formula; symmetry; system; method; remark; result
ordered W0.75Mo0.25S2; No. 187; neutral S-on-Mo antisite, simulation box of 48 atoms; r²SCAN+D3(BJ); -; "mean radial displacement of the defect's first coordination shell (positive outward) 0.025 Å; maximum host-atom displacement 0.057 Å"
Ba2Si3O8; P21/c; (100) surface, 12.4 Å film; SevenNet-0+D3(BJ) (machine-learned potential); -; surface energy γ 0.79 J/m^2
LuScH2O2Se2; No. 6; -; MACE-MPA-0+D3(BJ) (machine-learned potential); -; formation energy referenced to the P21/m phases of LuHOSe and ScHOSe 4.556 meV per atom
MgScAg10; No. 44; -; r2SCAN; -; "crystallographic density D_x 8.986 g/cm3; average nearest-neighbour interatomic distance 2.904 Å; unit-cell parameter a 8.749 Å; length of lattice vector b 9.586 Å; length of lattice vector c 5.058 Å; mean separation ⟨d⟩ between scandium and its 12 closest neighbors 2.938 Å"
MnTe4; No. 124; -; LDA; not the ground state; cell volume per atom 27.6 Å³ per atom
W2Ru6SiGe3; No. 107; -; r2SCAN; -; cell volume per atom 13.7 Å³ per atom
Au6In2Bi3Sb; No. 6; -; GAM; -; density of electronic states g(E) within roughly 0.4 eV on either side of the Fermi level 0.369 states/eV per atom
Ti4Ag2Al9Fe; Cmmm; middle pair; rMS-RPBEl; -; "density of electronic states g(E) within roughly 0.4 eV on either side of the Fermi level 0.468 states/eV per atom; spin polarization around the Fermi energy -4.29 %; total spin magnetic moment of the cell 3.957 μ_B; highest spin moment of any atom 2.394 μ_B"